Crystal, Case, Functional, Remark, "log10 of the net rate per site in s⁻¹ at 250 °C, for this reaction in the absence of competing ones", "log10 of the net rate per site in s⁻¹ at 400 °C, for this reaction in the absence of competing ones", "log10 of the net rate per site in s⁻¹ at 550 °C, for this reaction in the absence of competing ones"
a-TiO2 with an OH site density of 4.1 sites/nm², "reaction MoCl5 → MoCl4* + Cl* at a full inhibitor layer of acetylacetone (enol) (bound by Hacac + OH* → C5H7O2* + H2O; 2.0 per nm²), 1.46 nm² cell, gas at 10 Pa", transition-state theory on rev-vdW-DF2//r2SCAN+rVV10, "not checked against measurements; from a constrained structure, not a true saddle; in the adsorbed product the ligand only bridges to the surface; one patch of a glass that a learned potential made; the product can fall back, so it assumes a further step that takes 1 s; the top may be a constrained point on the way into the layer; with estimated vibrations", -3.3, -5.7, -7.2